WC gives GdAl2 (P6/mmm) a density of states within about 0.4 eV of the Fermi level of 0.568 states/eV per atom, a spin polarisation near the Fermi level of -33.64 % and a largest spin moment on one atom of 7.010 μB.
r2SCAN gives Pt2Mg3Ag3 (R-3m) (2 + 2 superlattice) (remark: doubtful) a density of states within about 0.4 eV of the Fermi level of 0.317 states/eV per atom.
r2SCAN predicts that Zr2B (R-3m) has a density of states within about 0.4 eV of the Fermi level of 0.604 states/eV per atom.
r2SCAN gives Fe6Sc2N (P4/mmm) a density of states within about 0.4 eV of the Fermi level of 0.514 states/eV per atom, a spin polarisation near the Fermi level of -54.81 % and a largest spin moment on one atom of 2.429 μB.
revTPSS gives Ta3Zn (Pm-3n) a density of states within about 0.4 eV of the Fermi level of 1.226 states/eV per atom.
HSE03 predicts that NiRuAl3 (Cmmm) (1 + 1 superlattice) has a density of states within about 0.4 eV of the Fermi level of 0.356 states/eV per atom.
PBEsol gives Al (Cmcm) a density of states within about 0.4 eV of the Fermi level of 0.411 states/eV per atom.
PBEsol gives MoPdPt (Cmme) (2 + 2 superlattice) a density of states within about 0.4 eV of the Fermi level of 0.736 states/eV per atom, a shear modulus (Hill average) of 118.4 GPa, a Young's modulus (Hill average) of 308.1 GPa, a Poisson's ratio (Hill average) of 0.301, a longitudinal speed of sound in a polycrystal of 5.290 km/s and a transverse speed of sound in a polycrystal of 2.821 km/s.
PBEsol gives Y4O (C2/c) a density of states within about 0.4 eV of the Fermi level of 1.182 states/eV per atom.
r2SCAN predicts that Ti2Ni3 (Cmcm) has a density of states within about 0.4 eV of the Fermi level of 0.709 states/eV per atom.
HSE06 gives Cu5Au5Sn2 (P2) (1 + 1 superlattice) a density of states within about 0.4 eV of the Fermi level of 0.233 states/eV per atom.
TPSS predicts that Zr2Fe (I4/mmm) has a density of states within about 0.4 eV of the Fermi level of 1.105 states/eV per atom, a spin polarisation near the Fermi level of -3.67 % and a largest spin moment on one atom of 1.244 μB.
r2SCAN gives alpha-Pt2Si a density of states within about 0.4 eV of the Fermi level of 0.256 states/eV per atom, an elastic constant C11 of 315.2 GPa, an elastic constant C12 of 217.6 GPa, an elastic constant C44 of 62.73 GPa, a Poisson's ratio (Hill average) of 0.361 and a longitudinal speed of sound in a polycrystal of 4.635 km/s.
PBEsol predicts that ZrTiCo4 (F-43m) has a density of states within about 0.4 eV of the Fermi level of 1.334 states/eV per atom, a shear modulus (Hill average) of 106.5 GPa, a Young's modulus (Hill average) of 274.9 GPa, an elastic constant C11 of 334.3 GPa, an elastic constant C12 of 161.4 GPa and an elastic constant C44 of 122.4 GPa.
LDA predicts that IrFe2Co2Ni (P21) (2 + 2 superlattice) has a density of states within about 0.4 eV of the Fermi level of 1.510 states/eV per atom, a spin polarisation near the Fermi level of -2.03 % and a largest spin moment on one atom of 2.198 μB.
HSE06 gives Hf3Zr3FeSe2 (P-62m) (1 + 1 superlattice) a density of states within about 0.4 eV of the Fermi level of 0.433 states/eV per atom.